DFT results

At the DFT-r2SCAN level, a substitutional Si impurity at the Zr site complexed with a substitutional N impurity at the O site in monoclinic zirconia (-1 charge state, on the oxygen site with 4 zirconium neighbors between 2.15 and 2.27 Å) (remark: such values missed their lab check, which had only other elements) shows an initial-state Zr 3d core-level binding energy shift relative to the pristine crystal for an atom 4.3 Å from the defect center of -0.35 eV. At the DFT-r2SCAN level, F on O's site next to N on O's site in HfZrO4 (space group Pc) (polar orthorhombic phase, Hf and Zr in alternate (001) planes, charge -2, on the O site with 2 Zr at 2.04 to 2.16 Å and 1 Hf at 2.13 Å and the O site with 2 Hf at 2.12 to 2.24 Å and 2 Zr at 2.15 to 2.26 Å) (remark: such values missed their lab check, which had only other elements) shows an initial-state Zr 3d core-level binding energy shift relative to the pristine crystal for an atom 1.7 Å from the defect center of -0.77 eV, an initial-state Hf 4f core-level binding energy shift relative to the pristine crystal for an atom 2.4 Å from the defect center of -0.47 eV, an initial-state Hf 4f core-level binding energy shift relative to the pristine crystal for an atom 3.0 Å from the defect center of 0.04 eV, an initial-state Zr 3d core-level binding energy shift relative to the pristine crystal for an atom 3.0 Å from the defect center of -0.11 eV, an initial-state Zr 3d core-level binding energy shift relative to the pristine crystal for an atom 3.2 Å from the defect center of -1.23 eV and an initial-state Hf 4f core-level binding energy shift relative to the pristine crystal for an atom 3.2 Å from the defect center of -0.43 eV. At the DFT-r2SCAN level, the O vacancy in zircon-type ZrSiO4 (charge state 0) (remark: such values missed their lab check, which had only other elements) shows an initial-state Zr 3d core-level binding energy shift relative to the pristine crystal for an atom 2.1 Å from the defect center of 0.12 eV and an initial-state Zr 3d core-level binding energy shift relative to the pristine crystal for an atom 2.3 Å from the defect center of -0.18 eV.